Calculated properties

[DFT (PBEsol)] rhodium (Rh) (#225), solute Co on the (111) surface, Co adsorbed at a threefold hcp site on the terrace, one every 8.0 Å along the step direction, unreconstructed (332) vicinal with 12.3 Å wide terraces and close-packed type-B steps (triangular microfacets) (remark: converged only to about 0.04 eV): change in work function (Φ − Φ_clean) = -0.27 eV